{"formula": "europium platinum antimonide (EuPt₂Sb)", "sg": "P6₃/mmc", "xc": "r²SCAN", "formation energy [eV/atom]": -0.82}
{"formula": "Fe3CrO6", "sg": "P-1", "xc": "r2SCAN+U", "formation energy [eV/atom]": -1.87}
{"formula": "Bi2ReO6F", "sg": "Cc", "xc": "r2SCAN+rVV10", "formation energy [eV/atom]": -1.70}
{"formula": "intermetallic Mn₃Ni₄Sn", "sg": "I4/mmm", "xc": "r²SCAN", "formation energy [eV/atom]": -0.24}
{"formula": "barium titanium sulfide (BaTiS₂)", "sg": "P2₁/m", "xc": "r²SCAN", "formation energy [eV/atom]": -1.86}
{"formula": "CdTi(BO₃)₂", "sg": "R3̄c", "xc": "r²SCAN", "formation energy [eV/atom]": -2.57}
{"formula": "Tm3Sc3S8", "sg": "R-3m", "xc": "GGA-PBE", "formation energy [eV/atom]": -1.92}
{"formula": "gadolinium scandium arsenide (Gd₂ScAs₂)", "sg": "P4/mbm", "xc": "GGA-PBE", "formation energy [eV/atom]": -1.21}
{"formula": "intermetallic LaAu₂", "sg": "P6/mmm", "xc": "r²SCAN", "formation energy [eV/atom]": -0.89}
{"formula": "europium technetium hydride (EuTcH₈)", "sg": "Amm2", "xc": "r²SCAN", "formation energy [eV/atom]": -0.19}
{"formula": "K3Co2F9", "sg": "P-3m1", "xc": "r²SCAN", "formation energy [eV/atom]": -2.60}
{"formula": "Rb3InH6", "sg": "P21/c", "xc": "r²SCAN", "formation energy [eV/atom]": -0.15}
{"formula": "Y3NiAl2Si3", "sg": "Amm2", "xc": "r²SCAN", "formation energy [eV/atom]": -0.71}
{"formula": "lutetium scandium nitride (LuScN₂)", "sg": "P4/mmm", "xc": "r2SCAN+rVV10", "formation energy [eV/atom]": -2.17}
{"formula": "zinc iron molybdenum oxide (Zn₂Fe₃MoO₈)", "sg": "R3̄m", "xc": "r2SCAN+U", "formation energy [eV/atom]": -1.75}
{"formula": "magnesium manganese fluoride (MgMnF₅)", "sg": "P1̄", "xc": "r2SCAN+U", "formation energy [eV/atom]": -3.20}
{"formula": "NOI", "sg": "Pnma", "xc": "r2SCAN+D4", "formation energy [eV/atom]": 0.16}
{"formula": "cesium rubidium indium chloride (Cs₂RbInCl₆)", "sg": "Fm3̄m", "xc": "r2SCAN+rVV10", "formation energy [eV/atom]": -2.03}
{"formula": "In₂Po₂Se", "sg": "Cc", "xc": "r2SCAN+rVV10", "formation energy [eV/atom]": -0.39}
{"formula": "delafossite CuCoO₂", "sg": "R3̄m", "xc": "GGA-PBEsol", "formation energy [eV/atom]": -0.93}
{"formula": "CdMnO2", "sg": "I-42d", "xc": "r2SCAN+U", "formation energy [eV/atom]": -1.59}
{"formula": "sodium beryllium germanide (Na₂BeGe₃)", "sg": "Pmmn", "xc": "r2SCAN+rVV10", "formation energy [eV/atom]": -0.09}
{"formula": "elpasolite (K₂NaAlF₆)", "xc": "r2SCAN+U", "formation energy [eV/atom]": -3.49}
{"formula": "BeP₂O₆", "sg": "P6₂22", "xc": "r²SCAN", "formation energy [eV/atom]": -2.46}
{"formula": "rubidium palladium chloride (Rb₂PdCl₅)", "sg": "I4/mmm", "xc": "HSEsol", "formation energy [eV/atom]": -1.41}
{"formula": "lithium iron oxide (Li₄Fe₃O₈)", "sg": "P1", "xc": "r2SCAN+U", "formation energy [eV/atom]": -1.71}
{"formula": "CdSiF6", "sg": "Fm-3m", "xc": "r²SCAN", "formation energy [eV/atom]": -3.06}
{"formula": "Na2SiSe3", "sg": "C2/m", "xc": "r²SCAN", "formation energy [eV/atom]": -0.99}
{"formula": "manganese gallium nitride (Mn₃GaN)", "sg": "Pm3̄m", "case": "nonmagnetic calculation", "xc": "r²SCAN", "formation energy [eV/atom]": 0.04}
{"formula": "HgVCl3", "sg": "Cmcm", "xc": "r2SCAN+U+rVV10", "formation energy [eV/atom]": -1.08}
{"formula": "niobium vanadium oxide (NbVO₅)", "sg": "P4/nmm", "xc": "r²SCAN", "formation energy [eV/atom]": -2.71}
{"formula": "B1 BaS", "observed": "formation enthalpy -464 kJ/mol (298 K)", "xc": "r2SCAN+rVV10", "formation energy [eV/atom]": -2.45}